compound  system  method  remark  energy of the conduction valley at 0.21 of the way from Γ to Z relative to the band edge (undoped host) [eV]  change on doping in the energy of the conduction valley at 0.21 of the way from Γ to Z relative to the band edge [eV]  energy of the conduction valley at R relative to the band edge (undoped host) [eV]  change on doping in the energy of the conduction valley at R relative to the band edge [eV]
InAlP2 (P-4m2) with Be on 12.5% of the In sites (1.4×10²¹ cm⁻³)  ordered alloy, periodic array of neutral dopants, at the undoped r2SCAN lattice, no spin-orbit coupling  HSE06 on r2SCAN geometries  not checked against measurements  0.135  -0.021  0.323  -0.014
InAlP2 (P-4m2) with Te on 1.56% of the P sites (3.4×10²⁰ cm⁻³)  ordered alloy, periodic array of neutral dopants, at the undoped r2SCAN lattice, no spin-orbit coupling  LAK on r2SCAN geometries  not checked against measurements  0.137  0.009  0.323  0.009